Formula, Case, Method, Remark, C_Q (e²qQ/h) of ¹¹⁵In [MHz], Electric field gradient asymmetry parameter
low-density a-InGaZnO4 (ρ = 5.53 g/cm³), "In atom (with a share of the trapped electrons; neighbours O at 2.17, 2.22, 2.23 and 2.27 Å; nearest metal Ga at 2.73 Å; 1.53 Å from the defect) at an O vacancy (charge 0; the missing O was bonded to 2 In and 1 Ga; nearest metals In at 1.5 Å, Ga at 1.7 Å, In at 2.5 Å, Zn at 3.2 Å and In at 3.5 Å)", r2SCAN, "such values missed their lab check, which had only other elements; a learned potential made the glass", -158, 0.50